Relaxed structures from a DFT study of W on Ga's site in Ga7AlAs8 (F-43m)

They can include metastable forms and reference structures, such as a clean host or a free molecule. Learned potentials proposed many of the starting structures, and made any amorphous part.

A periodic cell (Al4As32Ga27W, charge -3), relaxed in r2SCAN with forces of up to 0.15 eV/Å left:
64
Lattice="0 11.3396 0 -11.3396 0 0 0 0 11.3396" pbc="T T T"
Ga -2.822 2.776 0.047
Ga -5.68 5.66 0.009
Ga -8.517 8.488 0.004
Ga -2.832 8.493 0.003
Al -5.682 11.331 0.004
Ga -0.055 0.011 0.053
As -9.763 4.396 1.269
As -7.087 1.393 1.432
As -4.251 4.259 1.41
As -7.067 7.107 1.423
As -1.431 7.074 1.428
As -9.912 9.919 1.412
As -4.248 9.922 1.39
As -1.33 1.506 1.542
W -11.176 2.978 2.684
Ga -2.817 0.02 2.794
Ga -5.664 2.836 2.832
Ga -11.336 8.503 2.831
Ga -5.652 8.519 2.831
Ga -8.563 0.022 2.896
Ga -2.82 5.619 2.895
Ga -8.47 5.696 2.874
As -10.082 1.468 4.204
As -1.326 4.123 4.162
As -7.075 9.923 4.239
As -4.241 1.415 4.252
As -7.087 4.237 4.275
As -9.934 7.08 4.272
As -4.267 7.089 4.253
As -1.424 9.924 4.251
Ga -8.561 2.773 5.648
Ga -2.818 2.874 5.647
Ga -5.673 0.005 5.664
Ga -0.057 5.616 5.657
Al -5.681 5.663 5.676
Ga -8.505 8.502 5.665
Ga -2.838 8.495 5.666
Al -0.005 11.336 5.671
As -7.075 1.428 7.087
As -1.424 1.418 7.082
As -9.913 4.257 7.087
As -4.249 4.276 7.086
As -7.095 7.081 7.092
As -1.41 7.098 7.091
As -9.911 9.929 7.078
As -4.251 9.925 7.083
Ga -8.506 0.003 8.506
Ga -2.838 0.003 8.511
Ga -11.336 2.837 8.503
Ga -5.652 2.836 8.49
Ga -8.517 5.663 8.518
Ga -2.833 5.665 8.514
Ga -11.337 8.517 8.492
Ga -5.669 8.504 8.503
As -9.935 1.395 9.928
As -4.267 1.414 9.919
As -7.068 4.246 9.901
As -1.431 4.241 9.932
As -9.942 7.095 9.912
As -4.256 7.08 9.927
As -7.095 9.915 9.925
As -1.412 9.919 9.911
Ga -8.469 2.791 11.311
Al -0.028 5.68 11.327

A periodic cell (Al4As32Ga27W, charge -2, atomic moments summing to 0.6 μB), relaxed in r2SCAN with forces of up to 0.12 eV/Å left:
64
Lattice="0 11.3396 0 -11.3396 0 0 0 0 11.3396" pbc="T T T"
Ga -0.045 0.005 0.037
Ga -2.831 2.8 0.026
Ga -5.672 5.668 0.001
Ga -2.827 8.501 -0.001
Al -5.675 11.338 0.003
As -9.85 4.326 1.341
As -7.088 1.408 1.418
As -4.257 4.257 1.41
As -7.071 7.103 1.414
As -1.422 7.079 1.42
As -9.915 9.917 1.411
As -4.25 9.919 1.396
As -1.369 1.475 1.503
Ga -2.83 0.01 2.809
Ga -5.669 2.835 2.832
W -11.252 2.898 2.769
Ga -8.484 5.69 2.838
Ga -11.334 8.502 2.832
Ga -5.653 8.512 2.828
Ga -8.529 0.003 2.865
Ga -2.831 5.641 2.867
As -9.999 1.435 4.234
As -1.369 4.164 4.193
As -7.073 9.916 4.244
As -1.418 9.925 4.248
As -4.249 1.416 4.253
As -7.088 4.25 4.26
As -9.93 7.076 4.263
As -4.261 7.09 4.253
Ga -5.669 0.003 5.665
Ga -8.528 2.803 5.665
Ga -2.83 2.858 5.659
Ga -0.044 5.63 5.662
Al -5.675 5.664 5.669
Ga -8.508 8.502 5.661
Ga -2.832 8.503 5.663
Al -0.005 11.335 5.672
As -7.073 1.424 7.092
As -1.418 1.419 7.082
As -9.915 4.257 7.09
As -4.25 4.272 7.088
As -7.088 7.086 7.083
As -1.41 7.099 7.09
As -9.914 9.926 7.081
As -4.248 9.924 7.084
Ga -8.508 0.007 8.506
Ga -2.832 0.006 8.504
Ga -11.334 2.836 8.506
Ga -5.654 2.841 8.495
Ga -8.507 5.671 8.506
Ga -2.827 5.669 8.507
Ga -11.332 8.513 8.494
Ga -5.668 8.506 8.502
As -9.93 1.404 9.932
As -4.262 1.415 9.917
As -1.422 4.248 9.929
As -7.07 4.256 9.905
As -9.928 7.095 9.912
As -4.249 7.085 9.923
As -7.088 9.925 9.921
As -1.41 9.918 9.908
Ga -8.484 2.829 11.317
Al -0.006 5.684 11.323
Ga -8.507 8.501 11.337

A periodic cell (Al4As32Ga27W, atomic moments summing to 0.9 μB), relaxed in r2SCAN with forces of up to 0.12 eV/Å left:
64
Lattice="0 11.3396 0 -11.3396 0 0 0 0 11.3396" pbc="T T T"
Ga -2.829 8.508 0
As -7.078 1.416 1.41
As -1.407 1.41 1.415
As -9.93 4.25 1.418
As -4.256 4.257 1.41
As -7.078 7.094 1.409
As -1.417 7.089 1.414
As -9.913 9.915 1.413
As -4.256 9.922 1.407
Ga -5.669 2.84 2.829
W -0.011 2.826 2.84
Ga -8.487 5.679 2.833
Ga -2.847 5.681 2.833
Ga -11.337 8.504 2.828
Ga -5.663 8.507 2.831
Ga -8.492 11.335 2.83
Ga -2.846 11.327 2.834
As -9.929 1.421 4.247
As -4.257 1.419 4.249
As -9.913 7.093 4.246
As -1.417 9.916 4.247
As -7.078 4.258 4.252
As -1.405 4.252 4.256
As -4.264 7.09 4.258
As -7.075 9.922 4.252
Ga -5.659 -0.001 5.669
Ga -8.492 2.839 5.673
Ga -2.845 2.834 5.68
Ga -11.312 5.682 5.68
Al -5.674 5.67 5.672
Ga -8.499 8.511 5.665
Ga -2.835 8.505 5.662
Al -0.017 11.329 5.678
As -7.076 1.416 7.086
As -1.417 1.42 7.091
As -9.913 4.255 7.092
As -4.255 4.262 7.085
As -7.086 7.092 7.084
As -1.415 7.09 7.083
As -9.917 9.928 7.08
As -4.248 9.92 7.088
Ga -8.5 0.003 8.498
Ga -2.835 0.006 8.502
Ga -11.337 2.839 8.503
Ga -5.663 2.837 8.5
Ga -8.499 5.678 8.505
Ga -2.828 5.668 8.5
Ga -11.331 8.509 8.499
Ga -5.667 8.505 8.503
As -9.913 1.422 9.915
As -4.264 1.41 9.918
As -7.077 4.259 9.913
As -1.417 4.254 9.918
As -9.924 7.086 9.921
As -4.243 7.089 9.919
As -7.087 9.923 9.915
As -1.416 9.925 9.917
Ga -8.485 2.835 11.329
Ga -2.848 2.835 11.325
Ga -5.665 5.676 11.332
Al -0.013 5.678 11.329
Ga -8.5 8.502 11.329
Ga -11.312 11.327 11.325
Al -5.675 11.335 11.337

A periodic cell (Al4As32Ga27W, atomic moments summing to 2.4 μB), relaxed in r2SCAN with forces of up to 0.12 eV/Å left:
64
Lattice="0 11.3396 0 -11.3396 0 0 0 0 11.3396" pbc="T T T"
Ga -2.835 8.504 -0.001
Al -5.674 11.331 0.004
As -9.857 4.319 1.346
As -7.082 1.421 1.411
As -4.254 4.255 1.413
As -7.072 7.102 1.405
As -1.412 7.09 1.412
As -9.916 9.917 1.414
As -4.258 9.913 1.408
As -1.421 1.414 1.45
Ga -8.499 0.002 2.826
Ga -5.665 2.835 2.833
W -11.284 2.871 2.797
Ga -8.471 5.702 2.835
Ga -2.836 5.677 2.826
Ga -5.66 8.506 2.829
Ga 0.001 8.507 2.833
Ga -2.852 11.32 2.838
As -7.083 4.256 4.247
As -9.917 7.09 4.249
As -9.96 1.388 4.28
As -4.254 1.414 4.254
As -1.421 4.217 4.255
As -4.259 7.08 4.26
As -7.084 9.92 4.251
As -1.421 9.916 4.252
Ga -5.669 -0.001 5.669
Ga -8.499 2.841 5.667
Ga -2.853 2.83 5.688
Ga -11.329 5.672 5.67
Al -5.674 5.663 5.676
Ga -8.503 8.507 5.671
Ga -2.838 8.502 5.666
Al -0.024 11.311 5.697
As -7.084 1.416 7.088
As -1.422 1.416 7.091
As -9.916 4.254 7.091
As -4.258 4.26 7.095
As -7.085 7.089 7.082
As -1.419 7.088 7.085
As -9.919 9.914 7.092
As -4.252 9.921 7.087
Ga -2.837 0.003 8.505
Ga -5.66 2.84 8.501
Ga 0 2.835 8.501
Ga -8.501 5.68 8.503
Ga -2.835 5.67 8.504
Ga -11.33 8.506 8.502
Ga -5.671 8.506 8.501
Ga -8.504 11.335 8.5
As -9.917 1.419 9.917
As -4.259 1.408 9.927
As -7.07 4.263 9.904
As -1.413 4.256 9.917
As -9.922 7.094 9.914
As -4.25 7.09 9.919
As -7.085 9.925 9.918
As -1.419 9.922 9.92
Ga -8.47 2.833 11.303
Ga -2.836 2.841 11.33
Ga -5.666 5.675 11.333
Al -0.005 5.693 11.313
Ga -8.501 8.504 11.328
Ga -11.329 11.338 11.336

A periodic cell (Al4As32Ga27W, charge +2, atomic moments summing to 0.9 μB), relaxed in r2SCAN with forces of up to 0.12 eV/Å left:
64
Lattice="0 11.3396 0 -11.3396 0 0 0 0 11.3396" pbc="T T T"
As -7.059 1.427 1.399
As -1.419 1.435 1.407
As -4.253 4.256 1.408
As -7.081 7.097 1.393
As -1.401 7.109 1.404
As -9.915 9.914 1.415
As -4.251 9.923 1.4
As -9.922 4.196 1.466
Ga -5.659 2.841 2.827
Ga -2.855 5.719 2.778
Ga -5.659 8.507 2.827
Ga 0.001 8.515 2.831
Ga -8.45 11.316 2.774
W -0.012 2.812 2.852
Ga -8.462 5.722 2.862
Ga -2.857 11.311 2.853
As -9.873 1.436 4.229
As -4.254 1.42 4.244
As -7.061 4.269 4.238
As -1.417 4.254 4.231
As -9.912 7.113 4.243
As -1.413 9.919 4.248
As -4.249 7.089 4.254
As -7.074 9.927 4.25
Ga -5.657 0 5.668
Ga -2.858 2.812 5.694
Ga -8.451 2.891 5.688
Ga -11.275 5.708 5.689
Al -5.663 5.685 5.674
Ga -8.487 8.515 5.669
Ga -2.833 8.51 5.664
Al -0.023 11.326 5.679
As -7.075 1.417 7.079
As -1.413 1.419 7.086
As -9.914 4.251 7.091
As -4.25 4.266 7.083
As -7.079 7.098 7.082
As -1.415 7.087 7.075
As -9.906 9.929 7.077
As -4.244 9.925 7.082
Ga -2.833 0.003 8.495
Ga -5.66 2.84 8.498
Ga 0 2.836 8.491
Ga -8.497 5.69 8.491
Ga -2.831 5.682 8.495
Ga -11.329 8.511 8.496
Ga -5.662 8.512 8.494
Ga -8.487 11.337 8.491
As -9.912 1.422 9.892
As -4.251 1.412 9.915
As -7.08 4.273 9.909
As -1.402 4.264 9.896
As -9.914 7.075 9.929
As -4.245 7.097 9.911
As -7.079 9.923 9.908
As -1.416 9.931 9.919
Ga -8.46 2.8 11.282
Ga -2.856 2.887 11.282
Ga -5.662 5.687 11.32
Al -0.03 5.688 11.318
Ga -8.498 8.515 11.314
Ga -2.83 8.511 11.326
Ga -11.276 11.318 11.299
Al -5.664 11.332 11.32

A periodic cell (Al8As64Ga55W, charge +2, atomic moments summing to 1.1 μB), relaxed in r2SCAN:
128
Lattice="-11.3396 0 11.3396 0 11.3396 11.3396 -11.3396 11.3396 0" pbc="T T T"
As -1.422 1.423 1.421
As -4.254 4.258 1.417
As -7.088 7.094 1.418
As -9.932 9.935 1.4
As -4.247 1.419 4.246
As -9.915 7.098 4.241
As -4.249 7.087 4.248
As -7.085 9.918 4.249
As -7.084 4.254 4.256
As -1.418 4.257 4.252
As -12.753 9.925 4.263
As -9.913 12.764 4.26
Al -5.67 5.673 5.666
Ga -8.505 8.504 5.675
Al -11.338 11.346 5.672
Ga -14.174 14.173 5.673
As -7.083 1.413 7.081
As -9.922 4.258 7.08
As -4.258 4.256 7.08
As -12.753 7.094 7.088
As -7.089 7.085 7.087
As -1.42 7.093 7.088
As -15.589 9.927 7.086
As -9.923 9.931 7.079
As -4.252 9.918 7.083
As -12.758 12.761 7.083
As -7.086 12.759 7.088
As -9.923 15.593 7.087
Ga -8.508 5.67 8.506
Ga -11.333 8.507 8.502
Ga -5.676 8.503 8.504
Ga -14.17 11.339 8.501
Ga -8.506 11.333 8.504
Ga -17.004 14.171 8.501
Ga -11.342 14.171 8.503
Ga -14.174 16.997 8.5
As -9.908 1.424 9.907
As -12.751 4.268 9.92
As -7.081 4.259 9.92
As -15.584 7.095 9.919
As -9.917 7.094 9.916
As -4.245 7.095 9.916
As -18.409 9.925 9.921
As -12.753 9.928 9.918
As -7.083 9.929 9.92
As -1.408 9.929 9.929
As -15.587 12.763 9.913
As -9.92 12.762 9.917
As -4.259 12.762 9.913
As -12.753 15.599 9.92
As -7.087 15.591 9.922
As -9.916 18.413 9.913
W -11.338 0.024 11.333
Al -11.337 5.686 11.333
Ga -14.169 8.507 11.339
Ga -8.505 8.507 11.333
Al -16.998 11.346 11.332
Ga -11.337 11.338 11.335
Al -5.678 11.346 11.336
Ga -14.168 14.17 11.33
Ga -8.507 14.17 11.341
Ga -17.004 17.011 11.348
Al -11.337 17.006 11.334
Ga -19.822 14.195 11.368
Ga -14.191 19.826 11.375
As -9.926 4.269 12.749
As -12.756 7.091 12.755
As -7.092 7.093 12.753
As -15.593 9.93 12.75
As -9.922 9.928 12.753
As -4.27 9.928 12.752
As -18.416 12.758 12.756
As -12.754 12.761 12.753
As -7.087 12.762 12.757
As -15.588 15.588 12.751
As -9.923 15.599 12.751
As -12.756 18.412 12.758
Ga -14.169 5.673 14.168
Ga -16.999 8.504 14.169
Ga -11.342 8.507 14.17
Ga -14.168 11.332 14.167
Ga -8.504 11.337 14.17
Ga -19.824 11.36 14.192
Ga -22.646 14.196 14.193
Ga -17.005 14.178 14.178
Ga -11.333 14.171 14.168
Ga -5.674 14.173 14.172
Ga -19.838 17.008 14.176
Ga -14.181 17.002 14.177
Ga -8.502 16.997 14.171
Ga -17.011 19.836 14.176
Ga -11.372 19.827 14.187
Ga -14.191 22.645 14.187
As -9.924 7.093 15.584
As -12.752 9.93 15.595
As -7.087 9.925 15.586
As -15.587 12.757 15.583
As -9.917 12.762 15.586
As -18.42 15.6 15.592
As -12.753 15.592 15.585
As -15.587 18.43 15.588
Ga -14.17 8.504 16.999
Ga -17.008 11.343 17.006
Al -11.336 11.347 16.999
Ga -19.831 14.182 17.012
Ga -14.182 14.179 17
Ga -8.504 14.169 17.004
Ga -22.67 17.008 17.007
Al -17.007 17.019 17.004
Ga -11.347 17.011 17.001
Ga -19.838 19.836 17
Ga -14.177 19.839 17.011
Ga -17.005 22.671 17.001
As -9.922 9.925 18.409
As -12.761 12.762 18.415
As -15.593 15.603 18.417
As -18.424 18.43 18.423
Ga -14.193 11.358 19.822
Ga -17.009 14.182 19.833
Ga -11.369 14.194 19.821
Ga -19.832 17.002 19.833
Ga -14.177 17.009 19.836
Ga -22.644 19.825 19.823
Ga -17.002 19.837 19.836
Ga -19.821 22.643 19.821
Ga -14.193 14.196 22.646
Ga -19.824 19.825 22.641
Ga -17.008 17.009 22.666

A periodic cell (Al8As64Ga55W, charge +1, atomic moments summing to 1.7 μB), relaxed in r2SCAN:
128
Lattice="-11.3396 0 11.3396 0 11.3396 11.3396 -11.3396 11.3396 0" pbc="T T T"
As -1.413 1.417 1.412
As -4.259 4.259 1.426
As -7.082 7.083 1.423
As -9.917 9.921 1.423
As -4.259 1.426 4.258
As -7.085 4.257 4.252
As -1.426 4.259 4.259
As -9.913 7.083 4.256
As -4.254 7.087 4.254
As -12.757 9.926 4.259
As -7.082 9.914 4.256
As -9.926 12.758 4.262
Al -5.668 5.67 5.668
Ga -8.508 8.509 5.679
Al -11.339 11.34 5.676
Ga -14.171 14.171 5.681
As -7.082 1.429 7.082
As -9.91 4.258 7.081
As -4.252 4.257 7.084
As -12.757 7.089 7.086
As -7.082 7.087 7.082
As -1.424 7.083 7.082
As -15.59 9.921 7.086
As -9.924 9.927 7.09
As -4.258 9.914 7.081
As -12.752 12.755 7.09
As -7.087 12.76 7.086
As -9.919 15.592 7.087
Ga -8.506 5.684 8.506
Ga -11.339 8.507 8.504
Ga -5.68 8.508 8.508
Ga -14.172 11.34 8.504
Ga -8.505 11.342 8.504
Ga -16.995 14.172 8.506
Ga -11.337 14.174 8.505
Ga -14.17 17 8.508
As -9.923 1.421 9.921
As -12.756 4.264 9.922
As -7.081 4.258 9.91
As -15.59 7.089 9.917
As -9.926 7.091 9.925
As -4.257 7.082 9.914
As -18.417 9.924 9.92
As -12.756 9.924 9.921
As -7.09 9.927 9.924
As -1.422 9.923 9.917
As -15.588 12.754 9.926
As -9.922 12.757 9.922
As -4.262 12.758 9.924
As -12.753 15.589 9.924
As -7.087 15.592 9.918
As -9.923 18.418 9.922
Al -11.34 5.678 11.34
Ga -14.172 8.507 11.337
Ga -8.505 8.507 11.339
Al -17 11.338 11.338
Ga -11.338 11.341 11.338
Al -5.677 11.34 11.338
Ga -14.172 14.174 11.339
Ga -8.505 14.174 11.337
Ga -17.009 17.009 11.348
Al -11.339 17.001 11.338
W -11.336 22.67 11.338
Ga -19.82 14.2 11.363
Ga -14.198 19.822 11.364
As -9.922 4.264 12.756
As -12.754 7.092 12.753
As -7.086 7.089 12.758
As -15.586 9.925 12.754
As -9.921 9.924 12.755
As -4.26 9.925 12.756
As -18.413 12.758 12.753
As -12.755 12.757 12.755
As -7.09 12.755 12.751
As -15.59 15.592 12.758
As -9.924 15.589 12.752
As -12.755 18.417 12.754
Ga -14.171 5.682 14.171
Ga -16.999 8.508 14.169
Ga -11.337 8.506 14.172
Ga -14.172 11.342 14.172
Ga -8.505 11.34 14.172
Ga -19.817 11.37 14.199
Ga -22.656 14.2 14.196
Ga -17.007 14.181 14.179
Ga -11.339 14.174 14.172
Ga -5.681 14.171 14.171
Ga -19.837 17.011 14.178
Ga -14.179 17.009 14.178
Ga -8.508 17 14.169
Ga -17.009 19.84 14.178
Ga -11.365 19.821 14.197
Ga -14.197 22.659 14.196
As -9.917 7.089 15.59
As -12.754 9.925 15.586
As -7.087 9.921 15.59
As -15.59 12.761 15.59
As -9.926 12.754 15.588
As -18.424 15.595 15.594
As -12.758 15.592 15.59
As -15.593 18.426 15.593
Ga -14.17 8.508 16.998
Al -11.339 11.339 17
Ga -17.008 11.351 17.007
Ga -19.838 14.18 17.009
Ga -14.179 14.181 17.007
Ga -8.506 14.172 16.995
Ga -22.667 17.011 17.008
Al -17.008 17.01 17.007
Ga -11.348 17.01 17.009
Ga -19.837 19.84 17.008
Ga -14.178 19.84 17.009
Ga -17.01 22.671 17.01
As -9.921 9.924 18.417
As -12.754 12.758 18.413
As -15.594 15.595 18.423
As -18.423 18.424 18.423
Ga -14.199 11.369 19.817
Ga -17.009 14.18 19.838
Ga -11.364 14.201 19.818
Ga -19.838 17.009 19.838
Ga -14.178 17.011 19.836
Ga -22.653 19.823 19.82
Ga -17.007 19.84 19.837
Ga -19.821 22.657 19.821
Ga -14.197 14.2 22.655
Ga -17.009 17.012 22.667
Ga -19.82 19.822 22.652

A periodic cell (Al8As64Ga55W, charge -1), relaxed in r2SCAN:
128
Lattice="-11.3396 0 11.3396 0 11.3396 11.3396 -11.3396 11.3396 0" pbc="T T T"
Ga -2.831 2.829 0.011
Ga -5.672 5.665 0.006
Ga -8.511 8.506 0.014
As -1.398 1.388 1.398
As -4.256 4.251 1.418
As -7.086 7.081 1.418
As -9.949 9.941 1.401
Ga -2.837 0.006 2.837
Ga -5.673 2.835 2.839
Ga -0.011 2.829 2.831
Ga -8.506 5.668 2.838
Ga -2.839 5.667 2.839
Ga -11.333 8.503 2.838
Ga -5.674 8.501 2.838
Ga -8.511 11.329 2.834
As -4.261 1.415 4.261
As -7.09 4.252 4.256
As -1.418 4.251 4.256
As -9.926 7.079 4.261
As -4.257 7.084 4.257
As -12.758 9.92 4.257
As -7.088 9.922 4.258
As -9.925 12.755 4.256
Ga -8.506 2.835 5.673
Ga -2.839 2.835 5.672
Ga -11.34 5.664 5.674
Al -5.672 5.667 5.672
Ga -14.173 8.506 5.665
Ga -8.506 8.501 5.672
Ga -2.839 8.501 5.674
Ga -17.013 11.338 5.674
Al -11.341 11.337 5.664
Ga -5.673 11.334 5.673
Ga -8.511 14.167 5.667
Ga -11.345 17.004 5.673
As -7.086 1.415 7.086
As -9.926 4.251 7.09
As -4.256 4.252 7.09
As -12.761 7.085 7.088
As -7.087 7.084 7.087
As -1.418 7.081 7.086
As -15.594 9.917 7.091
As -9.926 9.922 7.086
As -4.257 9.922 7.088
As -12.757 12.753 7.085
As -7.089 12.755 7.09
As -9.923 15.589 7.091
Ga -8.509 0.006 8.509
Ga -11.337 2.83 8.512
Ga -5.673 2.834 8.506
Ga -14.176 5.664 8.509
Ga -8.505 5.669 8.506
Ga -2.838 5.668 8.506
Ga -17.02 8.506 8.512
Ga -11.338 8.5 8.505
Ga -5.672 8.501 8.506
Ga -0.013 8.507 8.511
Ga -14.179 11.341 8.506
Ga -8.506 11.333 8.506
Ga -2.833 11.329 8.511
Ga -11.347 14.173 8.507
Ga -5.667 14.168 8.511
Ga -8.513 17.014 8.513
As -9.944 1.395 9.945
As -12.762 4.256 9.923
As -7.09 4.252 9.926
As -15.597 7.085 9.924
As -9.927 7.081 9.927
As -4.262 7.079 9.926
As -18.429 9.919 9.927
As -12.761 9.917 9.924
As -7.086 9.922 9.927
As -1.401 9.941 9.95
As -15.599 12.753 9.928
As -9.925 12.754 9.925
As -4.256 12.755 9.925
As -12.758 15.594 9.927
As -7.091 15.589 9.923
As -9.926 18.425 9.926
Ga -8.511 2.831 11.337
Al -11.343 5.66 11.342
Ga -14.181 8.5 11.347
Ga -8.504 8.5 11.339
Ga -2.838 8.503 11.333
Al -17.02 11.337 11.343
Ga -11.342 11.335 11.343
Al -5.664 11.338 11.341
Ga -14.178 14.174 11.339
Ga -8.506 14.174 11.347
Ga -17.013 17.004 11.341
Al -11.342 17.016 11.342
W -11.339 22.674 11.34
As -9.924 4.256 12.762
As -12.758 7.081 12.758
As -7.088 7.084 12.761
As -15.599 9.922 12.759
As -9.924 9.917 12.762
As -4.257 9.92 12.758
As -18.427 12.754 12.761
As -12.76 12.754 12.761
As -7.085 12.753 12.757
As -15.594 15.589 12.763
As -9.927 15.594 12.758
As -12.758 18.424 12.759
Ga -11.347 8.5 14.181
Ga -5.665 8.506 14.173
Ga -14.18 11.333 14.179
Ga -8.505 11.341 14.179
Ga -17.018 14.168 14.174
Ga -11.338 14.174 14.178
Ga -19.849 17.003 14.176
Ga -14.172 17.015 14.172
As -9.925 7.084 15.597
As -12.759 9.922 15.599
As -7.09 9.917 15.595
As -15.596 12.755 15.596
As -9.927 12.753 15.599
As -18.429 15.59 15.596
As -12.762 15.59 15.595
As -15.596 18.423 15.596
Al -11.343 11.337 17.02
Ga -14.174 14.168 17.017
Al -17.012 17.006 17.012
Ga -19.851 19.846 17.02
As -9.927 9.919 18.428
As -12.761 12.755 18.426
As -15.596 15.59 18.429
As -18.428 18.422 18.428

A periodic cell (Al8As64Ga55W, atomic moments summing to 0.9 μB), relaxed in r2SCAN:
128
Lattice="-11.3396 0 11.3396 0 11.3396 11.3396 -11.3396 11.3396 0" pbc="T T T"
Ga -2.846 2.842 0.002
Ga -5.671 5.67 0
As -1.403 1.409 1.412
As -4.261 4.256 1.424
As -7.08 7.085 1.424
As -9.938 9.924 1.416
As -4.263 1.422 4.26
As -7.088 4.257 4.26
As -1.419 4.251 4.253
As -9.919 7.085 4.257
As -4.252 7.086 4.259
As -12.763 9.926 4.26
As -7.082 9.921 4.255
As -9.919 12.755 4.261
Ga -11.342 5.668 5.674
Al -5.668 5.67 5.673
Ga -14.175 8.503 5.672
Ga -8.505 8.509 5.674
Ga -2.835 8.508 5.672
Ga -17.01 11.336 5.673
Al -11.34 11.339 5.67
Ga -5.671 11.343 5.671
Ga -14.174 14.171 5.674
Ga -8.503 14.176 5.672
Ga -11.335 17.007 5.671
As -7.079 1.421 7.087
As -9.918 4.252 7.092
As -4.25 4.255 7.087
As -12.756 7.087 7.09
As -7.088 7.086 7.085
As -1.418 7.085 7.087
As -15.591 9.921 7.091
As -9.923 9.926 7.088
As -4.261 9.921 7.087
As -12.754 12.755 7.086
As -7.087 12.759 7.09
As -9.921 15.592 7.092
Ga -14.177 5.67 8.506
Ga -8.503 5.674 8.51
Ga -11.336 8.505 8.506
Ga -5.678 8.505 8.507
Ga -19.832 11.338 8.502
Ga -14.173 11.342 8.506
Ga -8.504 11.338 8.507
Ga -2.844 11.34 8.503
Ga -16.999 14.175 8.506
Ga -11.342 14.174 8.508
Ga -5.668 14.176 8.507
Ga -14.174 17.007 8.509
Ga -8.505 17.013 8.508
As -9.937 1.415 9.928
As -12.763 4.261 9.929
As -7.082 4.252 9.921
As -15.593 7.088 9.925
As -9.925 7.086 9.928
As -4.262 7.082 9.922
As -18.418 9.922 9.924
As -12.757 9.922 9.924
As -7.088 9.925 9.927
As -1.4 9.929 9.935
As -15.591 12.754 9.927
As -9.922 12.757 9.925
As -4.26 12.757 9.924
As -12.756 15.593 9.926
As -7.089 15.592 9.924
As -9.922 18.424 9.929
Al -11.34 5.671 11.343
Ga -19.833 8.499 11.34
Ga -14.175 8.505 11.344
Ga -8.504 8.504 11.341
Ga -2.847 8.499 11.343
W -22.672 11.339 11.344
Al -17.008 11.339 11.342
Ga -11.339 11.339 11.342
Al -5.67 11.339 11.341
Ga -19.834 14.18 11.347
Ga -14.174 14.174 11.341
Ga -8.505 14.175 11.345
Ga -17.01 17.007 11.345
Al -11.34 17.009 11.342
As -9.918 4.26 12.757
As -12.755 7.087 12.758
As -7.086 7.087 12.761
As -15.59 9.925 12.759
As -9.922 9.922 12.761
As -4.259 9.923 12.76
As -18.416 12.757 12.761
As -12.756 12.757 12.76
As -7.087 12.754 12.756
As -15.59 15.593 12.762
As -9.925 15.594 12.758
As -12.758 18.423 12.754
Ga -14.175 5.673 14.175
Ga -17.001 8.505 14.178
Ga -11.342 8.505 14.179
Ga -19.836 11.343 14.181
Ga -14.174 11.339 14.179
Ga -8.505 11.342 14.178
Ga -2.848 11.34 14.184
Ga -22.657 14.185 14.186
Ga -17.011 14.177 14.179
Ga -11.336 14.174 14.177
Ga -5.681 14.175 14.179
Ga -19.842 17.008 14.179
Ga -14.173 17.012 14.177
Ga -8.505 17.006 14.175
Ga -17.006 19.842 14.178
Ga -11.361 19.831 14.192
As -9.921 7.087 15.595
As -12.756 9.925 15.597
As -7.088 9.921 15.594
As -15.592 12.759 15.596
As -9.926 12.753 15.598
As -18.425 15.595 15.598
As -12.757 15.592 15.593
As -15.593 18.424 15.596
Al -11.341 11.338 17.015
Ga -14.175 14.177 17.013
Ga -8.504 14.17 17.009
Al -17.008 17.01 17.013
Ga -19.843 19.844 17.014
As -9.918 9.925 18.426
As -12.762 12.754 18.424
As -15.593 15.593 18.428
As -18.426 18.423 18.426
Ga -11.364 14.188 19.836
Ga -22.661 19.834 19.835
Ga -17.012 19.842 19.845

A periodic cell (Al4As32Ga27W, charge +2, net moment 1 μB), relaxed in HSE06:
64
Lattice="0 11.3396 0 -11.3396 0 0 0 0 11.3396" pbc="T T T"
Ga -8.478 2.863 0.03
Ga -2.875 8.466 0.025
W -0.04 11.302 0.019
As -7.07 1.425 1.409
As -1.413 1.432 1.391
As -9.917 4.269 1.407
As -4.25 4.26 1.416
As -7.078 7.09 1.416
As -1.418 7.076 1.403
As -9.888 9.943 1.382
As -4.266 9.925 1.404
Ga -5.664 2.847 2.832
Ga -8.494 5.675 2.828
Ga -2.842 5.683 2.834
Ga -5.656 8.499 2.834
Ga -0.038 8.484 2.843
Ga -8.464 0.053 2.86
Ga -11.283 2.872 2.86
Ga -2.864 11.306 2.851
As -4.25 1.427 4.245
As -7.084 4.258 4.241
As -1.427 4.255 4.24
As -9.911 7.096 4.238
As -7.081 9.914 4.243
As -1.416 9.926 4.249
As -9.93 1.406 4.26
As -4.266 7.074 4.258
Ga -8.5 2.84 5.646
Ga -2.843 8.499 5.648
Ga -5.665 -0.001 5.66
Ga -2.833 2.842 5.662
Al -5.678 5.662 5.67
Ga -0.003 5.679 5.656
Ga -8.497 8.508 5.661
Al -0.009 11.332 5.662
As -7.091 1.427 7.074
As -1.411 1.414 7.07
As -9.91 4.249 7.077
As -4.249 4.254 7.074
As -7.087 7.09 7.074
As -1.428 7.096 7.08
As -9.922 9.93 7.067
As -4.247 9.913 7.077
Ga -2.87 0.052 8.469
Ga -5.671 2.845 8.485
Ga -0.044 2.87 8.459
Ga -8.497 5.675 8.488
Ga -2.839 5.671 8.487
Ga -11.283 8.472 8.467
Ga -5.666 8.498 8.486
Ga -8.473 11.3 8.461
As -4.276 1.417 9.92
As -7.091 4.251 9.908
As -1.416 4.264 9.915
As -9.924 7.067 9.924
As -4.26 7.078 9.909
As -7.074 9.922 9.91
As -1.431 9.917 9.928
As -9.96 1.358 10.001
Ga -2.868 2.867 11.287
Ga -5.674 5.665 11.33
Al -0.005 5.665 11.337
Ga -8.468 8.472 11.285
Al -5.677 11.336 11.335
